Simulation summary

one ruthenium atom on an unsupported, defect-free monolayer of 1T-HfS2 / HSE06+rVV10 on r²SCAN+rVV10 geometries (remark: the same calculation in r2SCAN+rVV10 missed its lab check) / binding energy at the global-minimum site with respect to the free atom, positive if bound: 4.27 eV / transition-state energy for penetration relative to the free atom: -1.46 eV
single Cs atom on free-standing graphene with a six-atom vacancy (one ring removed) whose 6 edge atoms are each terminated by one H / r²SCAN+rVV10 (remark: this method missed its lab check) / binding energy at the global-minimum site with respect to the free atom, positive if bound: 1.67 eV / transition-state energy for penetration relative to the free atom: 1.75 eV / energy change on moving one Cs atom from the bulk to its most stable site: -0.89 eV / transition-state energy for passing through the sheet, relative to bulk Cs: 2.53 eV / energy at the most stable site relative to an adatom on the pristine sheet: 0.08 eV / relative energy of the pass-through transition state (zero: adatom on pristine sheet): 3.50 eV
single Ga atom on suspended graphene with a one-ring pore (six C atoms removed) and O substituted at its 6 rim sites / RPBE on r²SCAN+rVV10 geometries (remark: the same calculation in r2SCAN+rVV10 missed its lab check) / binding energy at the global-minimum site with respect to the free atom, positive if bound: 0.52 eV / energy at the most stable site relative to an adatom on the pristine sheet: -0.04 eV
single Ir atom on suspended graphene with a one-ring pore (six C atoms removed) and O substituted at its 6 rim sites / rev-vdW-DF2 on r²SCAN+rVV10 geometries (remark: the same calculation in r2SCAN+rVV10 missed its lab check; a lower state that displaces an atom of the sheet isn't counted) / binding energy at the global-minimum site with respect to the free atom, positive if bound: 2.27 eV / energy at the most stable site relative to an adatom on the pristine sheet: -0.77 eV
cubic Cu (Fm-3m), pair of substitutional aluminum (replacing copper) and interstitial hydrogen atoms, 108-site supercell, 4.00 Å apart, sharing 1 host neighbour, H beside 6 Cu / PBEsol on rescaled r²SCAN geometries (remark: not checked against measurements) / binding energy (positive for attraction): 0.000 eV
single K adatom on a free-standing pristine GaSe monolayer / r²SCAN+rVV10 (remark: this method missed its lab check) / binding energy at the global-minimum site with respect to the free atom, positive if bound: 1.11 eV / transition-state energy for penetration relative to the free atom: 1.86 eV / energy change on moving one K atom from the bulk to its most stable site: -0.19 eV / transition-state energy for passing through the sheet, relative to bulk K: 2.78 eV
single Rh adatom on suspended graphene with one C vacancy, biaxially stretched by 4% / rev-vdW-DF2 on r²SCAN+rVV10 geometries (remark: the same calculation in r2SCAN+rVV10 missed its lab check) / binding energy at the global-minimum site with respect to the free atom, positive if bound: 9.37 eV / transition-state energy for penetration relative to the free atom: -7.38 eV / energy at the most stable site relative to an adatom on the pristine sheet: -7.20 eV / relative energy of the pass-through transition state (zero: adatom on pristine sheet): -5.20 eV
lone Au adatom on a suspended 1H-MoS2 sheet, one layer thick, where the three S columns around one ring are vacant / HSE06+rVV10 on r²SCAN+rVV10 geometries (remark: the same calculation in r2SCAN+rVV10 missed its lab check) / binding energy at the global-minimum site with respect to the free atom, positive if bound: 3.97 eV / transition-state energy for penetration relative to the free atom: -2.82 eV / energy at the most stable site relative to an adatom on the pristine sheet: -3.17 eV / relative energy of the pass-through transition state (zero: adatom on pristine sheet): -2.02 eV
single Mo atom on free-standing graphene with a six-atom vacancy (one ring removed) whose 6 edge atoms are each terminated by one H / rev-vdW-DF2 on r²SCAN+rVV10 geometries (remark: the same calculation in r2SCAN+rVV10 missed its lab check; a lower state that displaces an atom of the sheet isn't counted) / binding energy at the global-minimum site with respect to the free atom, positive if bound: 0.92 eV / energy at the most stable site relative to an adatom on the pristine sheet: -0.56 eV
single Ca atom on a freestanding h-BN sheet, one layer thick, with one B atom removed / r²SCAN+rVV10 (remark: this method missed its lab check) / binding energy at the global-minimum site with respect to the free atom, positive if bound: 7.29 eV / transition-state energy for penetration relative to the free atom: -3.94 eV / energy change on moving one Ca atom from the bulk to its most stable site: -5.05 eV / transition-state energy for passing through the sheet, relative to bulk Ca: -1.71 eV / energy at the most stable site relative to an adatom on the pristine sheet: -7.10 eV / relative energy of the pass-through transition state (zero: adatom on pristine sheet): -3.75 eV
one V atom on free-standing monolayer h-BN with a four-atom hole (one N and its three neighbours) whose 6 rim atoms are replaced by O / HSE06+rVV10 on r²SCAN+rVV10 geometries (remark: the same calculation in r2SCAN+rVV10 missed its lab check) / binding energy at the global-minimum site with respect to the free atom, positive if bound: 0.62 eV / transition-state energy for penetration relative to the free atom: -0.58 eV / energy at the most stable site relative to an adatom on the pristine sheet: -0.07 eV / relative energy of the pass-through transition state (zero: adatom on pristine sheet): -0.03 eV
single Pt atom on free-standing monolayer 1H-MoSe2 with one Se of the top layer substituted by O / r²SCAN+rVV10 (remark: this method missed its lab check) / binding energy at the global-minimum site with respect to the free atom, positive if bound: 3.00 eV / transition-state energy for penetration relative to the free atom: -0.73 eV / energy change on moving one Pt atom from the bulk to its most stable site: 3.11 eV / transition-state energy for passing through the sheet, relative to bulk Pt: 5.38 eV / energy at the most stable site relative to an adatom on the pristine sheet: -0.02 eV / relative energy of the pass-through transition state (zero: adatom on pristine sheet): 2.25 eV
one tin atom on an unsupported, defect-free monolayer of 1H-MoSe2 / r²SCAN+rVV10 (remark: this method missed its lab check) / binding energy at the global-minimum site with respect to the free atom, positive if bound: 1.12 eV / transition-state energy for penetration relative to the free atom: 3.13 eV / energy change on moving one Sn atom from the bulk to its most stable site: 2.27 eV / transition-state energy for passing through the sheet, relative to bulk Sn: 6.52 eV
one strontium atom on an unsupported, defect-free monolayer of 1T-PtSe2 / rev-vdW-DF2 on r²SCAN+rVV10 geometries (remark: the same calculation in r2SCAN+rVV10 missed its lab check) / binding energy at the global-minimum site with respect to the free atom, positive if bound: 2.24 eV
cubic Al (Fm-3m), pair of substitutional silicon (replacing aluminum) and interstitial nitrogen atoms, 108-site supercell, 4.37 Å apart, sharing 1 host neighbour, N beside 4 Al / PBEsol on rescaled r²SCAN geometries (remark: not checked against measurements; takes r2SCAN's k-mesh correction, which is too large for this functional) / binding energy (positive for attraction): -0.017 eV
isolated Na atom on substrate-free 1T-PtS2 single layer with a cross-layer S vacancy pair on nearest-neighbour top and bottom sites / r²SCAN+rVV10 (remark: this method missed its lab check; the empty opening is metastable) / binding energy at the global-minimum site with respect to the free atom, positive if bound: 2.92 eV / transition-state energy for penetration relative to the free atom: -0.38 eV / energy change on moving one Na atom from the bulk to its most stable site: -1.79 eV / transition-state energy for passing through the sheet, relative to bulk Na: 0.75 eV / energy at the most stable site relative to an adatom on the pristine sheet: -1.01 eV / relative energy of the pass-through transition state (zero: adatom on pristine sheet): 1.53 eV